Computed values

With HSE06+D3(BJ), we obtain for In4SSe2Te3 (Cm) an electronic density of states near the Fermi level (within about 0.4 eV) of 0.061 states/eV per atom. With r2SCAN+SOC, we obtain for the (110) surface of Sc3TiIr4 (P4/mmm) (6.6 Å film) (remark: doubtful) an electronic density of states near the Fermi level (within about 0.2 eV) of 0.663 states/eV per atom. With DFT-PBEsol, we obtain for the Nb2AsP (010) surface (Imm2) (5.1 Å thick film) a WF of 4.59 eV. With DFT-r2SCAN, we obtain for the KCrS2 (11-20) surface (P-3m1) (5.4 Å thick film) a max. atomic spin moment ms of 3.182 Bohr magnetons. Calculations on the MgScGa (100) surface (Pnma) (13.0 Å thick film) with DFT-r2SCAN yield a WF of 2.85 eV. With DFT-r2SCAN, we obtain for a neutral missing Rh atom (v_Rh) in Fe2Ir9Rh (P4/mmm) (simulation box of 48 atoms) an electronic density of states near the Fermi level (within about 0.4 eV) of 0.943 states/eV per atom, a spin polarisation near the Fermi level of 12.99 % and a max. atomic spin moment ms of 3.227 Bohr magnetons. Calculations on ZrTaSnSe6 (Cm) with vdW-DF-C09 yield an electronic density of states near the Fermi level (within about 0.2 eV) of 0.267 states/eV per atom. Calculations on Fe2Co2Pd4As3P (Fmm2) with DFT-PBEsol yield a calculated band gap of 0.00 eV.